1. pristine ruthenium (0001) substrate, surface Ru atom (bonded to 9 Ru, and to N and Si of the adsorbate; level with the adsorbate-free surface's top heavy atom) beside reacted SiH3(NEt2) (split into C4H10NSi (on Ru) and 3 × H (on Ru)), coverage 0.99 × 10¹⁴ cm⁻²: r2SCAN ΔSCF on r2SCAN+rVV10 geometries (remark: its lab check passed, but had no case like this; other products may be lower) core-level Ru 3d5/2 binding energy (from the Fermi level, calibrated to one measured line) 279.85 eV, core-level Ru 3d5/2 binding-energy shift (relative to the substrate's own line) -0.15 eV, initial-state part of the Ru 3d5/2 shift (relative to the substrate's own line) -0.13 eV, final-state (screening) part of the Ru 3d5/2 shift (relative to the substrate's own line) -0.02 eV
2. reaction Mo((CH3)3CN)2(N(CH3)2)2* → Mo((CH3)3CN)2(CH3NCH2)(N(CH3)2)* + H* on Mo(110) precovered with 24.0 B per nm², A = 1.75 nm²: optB88-vdW//rev-vdW-DF2 (remark: this method puts whole depositions too far uphill; the search may have missed a lower arrangement of the layer) reaction energy (each species adsorbed separately) -0.23 eV
3. Si(111) with one H on each top Si atom, etch step (*Si)3SiH + HBr(g) → (*Si)3SiBr + H2(g) (HBr replacing H), cell area 1.15 nm²: HSE06-D3(BJ)//r2SCAN+rVV10 (remark: not checked against measurements) adsorption energy before reaction (negative if bound) -0.20 eV, reaction energy (from the separated reactants to the separated products) -0.98 eV, reaction energy (from the separated reactants to the adsorbed products, before desorption) -1.04 eV, desorption energy of the gaseous product 0.05 eV
4. BaRh2Ge2 in I4/mmm, r2SCAN structure: HSE06 hybrid DFT ballistic conductance per area (across the (001) plane) 0.262 ×10¹⁵ S/m², ballistic conductance per area (across the (100) plane) 0.188 ×10¹⁵ S/m², ballistic conductance per area (across the (110) plane) 0.193 ×10¹⁵ S/m², ballistic conductance per area (across the (101) plane) 0.216 ×10¹⁵ S/m², ballistic conductance per area (across the (111) plane) 0.205 ×10¹⁵ S/m²
5. amorphous 2:1:1 indium-gallium-zinc oxide, Ga atom (bonded to 4 O; 3.07 Å from the defect) at interstitial H (charge -1; as a hydroxyl; nearest metals Ga at 2.4 Å, Zn at 2.5 Å, In at 2.6 Å, Zn at 2.7 Å and Ga at 3.1 Å): HSE06 on r2SCAN geometries (remark: such values missed their lab check; a learned potential made the glass; metals trap two of the electrons, and in HSE06 such forms are almost never as stable as charge +1; includes a lasting rearrangement of the glass) quadrupole coupling C_Q of ⁷¹Ga 17.8 MHz
6. intergranular diffusion of Si along the Σ5 (310)[001] symmetrical tilt boundary in fcc Cu: RPBE (remark: the same calculation in r2SCAN missed its lab check) energy of the substitutional Si above the most stable state of Si there 0.00 eV, energy of the pair of substitutional Si and a vacancy on Cu sites above the most stable state of Si there 0.42 eV, energy of the Si interstitial or interstitialcy above the most stable state of Si there 0.12 eV
7. cubic Y₂O₃, Sb-on-Y substitution, charge +2, on the Y site with 6 O at 2.28 Å, atom: Y with 6 O at 2.21 to 2.43 Å, 3.5 Å from the defect: HSE06 ΔSCF on r2SCAN geometries (remark: such values missed their lab check, which had only other elements) core-level Y 3d binding-energy shift (relative to the same site in the perfect crystal) 0.75 eV, core-level Y 3d binding-energy shift (relative to the mean over Y's sites in the perfect crystal) 0.73 eV
8. gaseous Me-amd, name: the neutral radical of the N,N'-dimethylacetamidinato ligand: ωB97M-V without VV10//ωB97X-D3(BJ) dipole moment 1.63 D
9. gaseous Ru(Me-amd)3, Me-amd: N,N'-dimethylacetamidinato: PBE0-D3(BJ) dipole moment 0.06 D, HOMO energy -4.66 eV, theoretical HOMO-LUMO gap 3.62 eV, zero-point energy 1033.8 kJ/mol, standard entropy at 298 K 736 J/(mol K), harmonic wavenumber of the strongest infrared band 1582 cm-1
10. Mg/Zr co-substituted wurtzite-type AlN with cation fractions x_Mg = 25% and x_Zr = 25% and the dopants successively filling adjacent cation planes normal to [0001], relaxed lattice, Al₂₄Mg₁₂Zr₁₂N₄₈ simulation cell: DFT-LDA longitudinal sound speed along c at open circuit 7.98 km/s
11. boron-doped 4H-SiC (P6_3mc) containing 3.0×10²¹ cm⁻³ of substitutional B_Si (6.25% of that sublattice), neutral impurity under periodic boundary conditions, hexagonal-layer site surrounded by 4 C, site-symmetry group 3m, cell held at the undoped r2SCAN lattice, without spin-orbit coupling: TASK on r2SCAN geometries (remark: not checked against measurements; another form is close in energy, and other methods may prefer it) shift on doping of the lowest level into which the conduction band edge splits 0.164 eV, spectral weight of the lowest level into which the conduction band edge splits 77 %, shift on doping of the second-lowest level into which the conduction band edge splits 0.523 eV, spectral weight of the second-lowest level into which the conduction band edge splits 16 %
12. OH-terminated a-SiO₂, 4.1 OH/nm², etch step (*O)2SiF2 + HF(g) → (*O)SiF3 + *OH (HF breaking the Si-O back bond, with a neighbouring group of the surface as the proton's relay; once the site has reacted with 1 HF), Si site, starting bonds (Å): F 1.57, F 1.58, O 1.59, O 1.61, cell 1.45 nm²: r2SCAN+rVV10 (remark: one patch of a glass that a learned potential made; one site of one small amorphous model; the surface is metastable, as it has a lower form) zero-point correction to the activation barrier (from the adsorbed state) -0.08 eV, zero-point correction to the transition-state energy (relative to the separated reactants) 0.01 eV, zero-point correction to the adsorption energy before reaction 0.09 eV, zero-point correction to the reaction energy (from the separated reactants to the product) 0.09 eV